Calculated properties

Formula & Space group & Theory & Remark & Formation energy [eV/atom] & experiment \\
\hline
LuZrTi4Co6 & I4/mmm & rMS-RPBEl & doubtful: it includes the strain energy of another functional's geometry & -0.42 & - \\
orthorhombic Pb5Si2C & Cmm2, no. 35 & rSCAN & - & 0.49 & - \\
trigonal Zn4SSe2Te & P3m1, no. 156 & PBEsol & - & -0.60 & - \\
triclinic InGaTeS5 & P1, no. 1 & revTPSS & doubtful: it includes the strain energy of another functional's geometry & -0.32 & - \\
orthorhombic molybdenum vanadium carbide MoV3C4 & Pmm2, no. 25 & optB86b-vdW & doubtful: it includes the strain energy of another functional's geometry & 0.16 & - \\
TiNiRu5 & P4/mmm & WC & doubtful: it includes the strain energy of another functional's geometry & 0.25 & - \\
hexagonal yttrium zirconium copper germanide YZrCu2Ge2 & P-6m2, no. 187 & LDA & - & -0.68 & - \\
monoclinic cesium rubidium thallium chloride CsRb2TlCl4 & P2/m, no. 10 & PET-OMat-S (machine-learned potential) & - & -1.86 & - \\
hexagonal calcium copper phosphide CaCuP & P63/mmc, no. 194 & revTPSS & doubtful: it includes the strain energy of another functional's geometry & -0.84 & - \\
monoclinic Ni3CuPt2 intermetallic & C2/m, no. 12 & SevenNet-0 (machine-learned potential) & - & -0.03 & - \\
Pt2CuAs & Fm-3m & r2SCAN & - & -0.03 & - \\
orthorhombic Zn3SeTe2 & Imm2, no. 44 & LDA & doubtful: it includes the strain energy of another functional's geometry & -0.46 & - \\
orthorhombic cadmium aluminum indium oxide CdAlInO4 & Imma, no. 74 & mBEEF & - & -2.14 & - \\
cubic Li3SH & Pm-3m, no. 221 & HSE06 & - & -1.00 & - \\
V8NiPd3 & C2/m & PBEsol & - & -0.15 & - \\
Cu2GeS3 & P31m & HSE06 & doubtful: it includes the strain energy of another functional's geometry & -0.30 & Cu2GeS3 (Cc): formation enthalpy -213.7 kJ/mol (298 K, EMF) \\